Compound & System & Theory & Remark & Result \\
\hline
AlMe2Cl adsorbed on a free monolayer of WS2 & undissociated, 0.72 molecules/nm² & HSE06-D3//r2SCAN+rVV10 & not checked against measurements; counts from the monomer, though the vapour can be largely dimers & adsorption energy (negative if bound) -0.86 eV \\
amorphous In-Ga-Zn oxide (In:Ga:Zn = 2:1:2) & 11 non-hydroxyl O atoms (those within 4 Å of the defect) at interstitial H (charge +1; as a hydroxyl; nearest metals Zn at 2.5 Å, Zn at 2.5 Å, Zn at 2.5 Å, In at 2.6 Å and In at 2.7 Å) & r2SCAN meta-GGA & not checked against measurements; a learned potential made the glass; the structure isn't a minimum in HSE06; without the cell's charged background, about 0.2 eV higher per unit of positive charge & site-averaged initial-state O 1s CLBE shift relative to the same sites without the defect -0.04 eV \\
Si & substitutional zinc dopant neighboring a substitutional arsenic dopant, charge 0, spin 1/2, about Cs symmetry, nucleus: Si with 4 Si at 2.36 to 2.37 Å, 3.83 Å from the atom with the most spin, mean of 2 alike & HSE06 hybrid DFT & the isotropic part lacks core polarization & Fermi-contact hyperfine coupling a for silicon-29 -12.1 MHz; anisotropic part b of the silicon-29 hyperfine interaction (where A∥ = a + 2b) -4.59 MHz \\
MeOH adsorbed on α-cristobalite SiO2(101) with 4.9 single silanols per nm² & undissociated, 0.61 molecules/nm² & r2SCAN+rVV10 & - & shortest O-H···O hydrogen bond length, from surface H to acceptor O 1.75 angstrom; largest adsorption-induced change in O-H bond length 0.018 angstrom; largest adsorption-induced change in C-O bond length 0.013 angstrom; largest adsorption-induced change in C-H bond length -0.007 angstrom \\
monoclinic HfO$_{2}$ (P21/c) & epitaxially strained to the (001) plane of the polar phase at +3% biaxial strain, in its own lowest-energy orientation & HSE06 on r2SCAN+rVV10 geometries & not checked against measurements & relative energy with respect to the ferroelectric Pca2_1 film -127.8 meV per formula unit \\
underdense amorphous InGaZnO$_{4}$ of density 4.75 g/cm³ & O atom (of a hydroxyl; neighbours Ga at 1.93 Å (which has 4 O), Zn at 2.18 Å (4 O); H at 0.975 Å; 0.98 Å from the defect) at interstitial H (charge +1; as a hydroxyl; nearest metals Ga at 2.4 Å, Zn at 2.5 Å, Zn at 2.7 Å, Zn at 2.7 Å and Zn at 3.2 Å) & LAK ΔSCF on r2SCAN geometries & a learned potential made the glass; without the cell's charged background, about 0.2 eV higher per unit of positive charge & core-electron binding energy shift ΔCEBE of O 1s from the O mean in the defect-free film 1.82 eV \\
Ir/TaN/Ir trilayer of fcc Ir(111) and Ta-terminated rock-salt TaN(111), 11 atomic planes thick & stack listed bottom to top, 4:3:4 surface unit cells, maximum strain 0.7%, twist between close-packed rows of successive crystals 30° then 30°, leads twinned & DFT (PBEsol) & the same calculation in r2SCAN missed its lab check; an idealized interface & W$_{ad}$ between the TaN and the upper Ir 6.32 J m-2 \\
CHCHC(ads) → CCHC(ads) + H(ads) on Al-terminated Al$_{3}$Ti(110) & - & harmonic transition-state theory on r2SCAN+rVV10//rev-vdW-DF2 & the same calculation in rev-vdW-DF2 missed its lab check on barriers & decadic logarithm of the forward rate coefficient in s⁻¹ at 200 °C 2.1; decadic logarithm of the forward rate coefficient in s⁻¹ at 300 °C 4.1; decadic logarithm of the forward rate coefficient in s⁻¹ at 400 °C 5.4; log10 of the reverse rate constant in s⁻¹ at 300 °C, per site at unit coverages 5.9 \\
conversion of adsorbed MoO$_{2}$Cl$_{2}$ and adsorbed silicon into adsorbed MoO$_{2}$Cl and adsorbed SiCl on Mo(110) & - & RPBE//rev-vdW-DF2 & only an estimate, as no saddle converged & E$_{a}$ relative to separately adsorbed reactants 1.38 eV \\
α-Al$_{2}$O$_{3}$(0001) (hydroxylated, bridging OH: 15.3 nm⁻²) & band of the antisymmetric Mo-F stretch of F bonded to Mo (mixed with the skeletal bend at Al bonded to six O; one mode per cell) at the reacting site after the step O-H* + O-MoF5* → (O)2MoF4* + HF (earlier: MoF6 binds at O-H and loses F as HF), simulation cell of 1.4 nm² & r2SCAN+rVV10 & the product may have lower forms & mean length of the bonds involved in the stretch 1.922 angstrom; bond-projected interatomic force constant in Cartesian coordinates 14.5 eV/Å² \\
aqueous cleavage of the B-O bond of B(OH)2-OSi(OH)3 (a cluster model of borosilicate glass) by water (helped by ethylenediamine) & 3 extra explicit H2O, [etchant] = 1 M, associative pathway & PBE0-D3(BJ)/SMD//B3LYP-D4 & this method missed its lab check; in ωB97M-V/SMD it lies below a neighboring minimum, so is no barrier from that side & free energy at 25 °C of the second activated complex (2 hydrogen transfers) relative to the sum of the individual reactant free energies 14.4 kJ mol⁻¹ \\
bare (110) face of tungsten & reaction [C4H3N]H* + HfCp(NMe2)3 → [C4H3N]Hf(C5H5)(NMe2)2* + HNMe2 (HfCp(NMe2)3 = (cyclopentadienyl)tris(dimethylamido)hafnium) at a full inhibitor layer of pyrrole (bound by pyrrole → C4H4N* + ½ H2; 4.7 per nm²), less one molecule per cell,, supercell area of 1.48 nm² & optB88-vdW//r2SCAN+rVV10 & not checked against measurements; from a constrained structure, not a true saddle & ΔE‡ relative to the separated reactants -0.50 eV; barrier height measured from the adsorbed state 0.82 eV \\